According to HSE06 hybrid DFT, Lu3CAs [Cmcm] has an average volume per atom of 20.2 Å^3/atom.